First-principles data

| crystal | symmetry | method | volume [Å³/atom] |
|---|---|---|---|
| In2PdMg5 | I4/mmm | PET-OMAD-S (machine-learned potential) | 19.9 |
| ordered Mg0.5Cd0.25Hg0.25Te | I-4 | PET-OMAD-S (machine-learned potential) | 33.9 |
| BiLaO3 | P2_1/c | MACE-MPA-0 (machine-learned potential) | 18.2 |
| Hf3ZrS2Se6 | Pm | PET-MAD-S 1.6+D3(BJ) (machine-learned potential) | 24.6 |